Computed values

Within PW6B95-D3(BJ) on a saddle from the learned potential OrbMol-v2, the gas-phase reaction Pt(CH$_{3}$)F(CO)$_{2}$ + HF → PtF$_{2}$(CO)$_{2}$ + CH$_{4}$ (remark: not checked against measurements; DFT didn't confirm this saddle) is found to have an E$_{el}$(TS) − ΣE_el(isolated reactants) for the singlet path of 179.1 kJ mol⁻¹.

Within r2SCAN-D4 on a saddle from the learned potential OrbMol-v2, the gas-phase oxidative addition TaHCp2 + Si2H6 → TaH(SiH3)2Cp2 (remark: not checked against measurements; DFT didn't confirm this saddle; strong spin-orbit coupling is left out) is found to have a triplet-path TS energy relative to the isolated reactants (electronic, no ZPE) of 91.7 kJ mol⁻¹.

the gas-phase protolysis W(NH2)Br4 + NH3 → W(NH2)2Br3 + HBr was studied in PBE0-D3(BJ) on a saddle from the learned potential OrbMol-v2 (remark: not checked against measurements; DFT didn't confirm this saddle; strong spin-orbit coupling is left out), where its relative electronic energy of the doublet TS (separated reactants = 0) equals 19.9 kJ mol⁻¹.

the abstraction reaction AlH(CH$_{3}$)$_{2}$ + F → Al(CH$_{3}$)$_{2}$ + HF in the gas phase was studied in PW6B95-D3(BJ) on a saddle from the learned potential OrbMol-v2 (remark: not checked against measurements; DFT didn't confirm this saddle), where its relative electronic energy of the doublet TS (separated reactants = 0) equals -229.9 kJ mol⁻¹.